Calculated properties

1. free-standing (110) slab of tetragonal (P42/nmc) ZrO<sub>2</sub> with 6 cation layers, indices referred to a 3.6 × 3.6 × 5.2 Å cell, 2 O adsorbed as peroxide per 26 Å² surface cell on each side: r2SCAN+rVV10 (remark: not checked against measurements) mean bond length of peroxide O bound to 2 cations (at the surface) 2.32 Å, mean Bader charge of peroxide O bound to 2 cations (at the surface) -0.69 e